Calculated properties

Nb3TaS8, nanosheet by DFT-r2SCAN (remark: doubtful: the cell and its end members may not have kept one structure) → enthalpy of mixing from the two-dimensional end members TaS2 and NbS2 of the same structure type -8.220 meV/atom